DFT results

Formula  Space group  System  Functional  Remark  Result
BiCaF7  P2_1/m, no. 11  -  DFT-r2SCAN  -  average discharge voltage to a 1.5 V cutoff vs. Li metal 3.94 V; specific capacity Q for Li at potentials ≥ 1.5 V 351 mAh/g; volume change on Li uptake down to 1.5 V 10 %
AgNaF4  I4/mcm, no. 140  -  DFT-r2SCAN  -  average discharge voltage to a 1.5 V cutoff vs. Li metal 4.53 V; specific capacity Q for Li at potentials ≥ 1.5 V 389 mAh/g; volume change on Li uptake down to 1.5 V 13 %
sodium hexachloroplumbate(IV)  P2_1/c, no. 14  -  r2SCAN+rVV10  -  average discharge voltage to a 1.5 V cutoff vs. Li metal 3.09 V; specific capacity Q for Li at potentials ≥ 1.5 V 230 mAh/g; volume change on Li uptake down to 1.5 V 11 %
cupric metaphosphate  C2, no. 5  metal: Li, role: cathode  DFT-r2SCAN  -  average discharge voltage to a 1.5 V cutoff vs. Li metal 3.00 V; specific capacity Q for Li at potentials ≥ 1.5 V 545 mAh/g; volume change on Li uptake down to 1.5 V 17 %
PbNaKCl6  P2_1, no. 4  -  r2SCAN+rVV10  -  average discharge voltage to a 1.5 V cutoff vs. Li metal 3.04 V; specific capacity Q for Li at potentials ≥ 1.5 V 222 mAh/g; volume change on Li uptake down to 1.5 V 10 %
InNaF4  I4_1/amd, no. 141  metal: Li, role: cathode  DFT-r2SCAN  -  average discharge voltage to a 1.5 V cutoff vs. Li metal 2.53 V; specific capacity Q for Li at potentials ≥ 1.5 V 376 mAh/g; volume change on Li uptake down to 1.5 V 37 %
β-Cu2P2O7  C2/m  -  vdW-DF3-opt2  -  average discharge voltage to a 1.5 V cutoff vs. Li metal 3.25 V; specific capacity Q for Li at potentials ≥ 1.5 V 467 mAh/g; capacity fraction attributable to Cu if fully reduced 76 %
FeCaF6  Cc, no. 9  metal: Li, role: cathode, start: crystal  r2SCAN+U  the crystal is unstable  average discharge voltage to a 1.5 V cutoff vs. Li metal 3.76 V
rubidium hexafluorobismuthate  R-3, no. 148  -  DFT-r2SCAN  -  average discharge voltage to a 1.5 V cutoff vs. Li metal 3.47 V; specific capacity Q for Li at potentials ≥ 1.5 V 361 mAh/g; volume change on Li uptake down to 1.5 V 24 %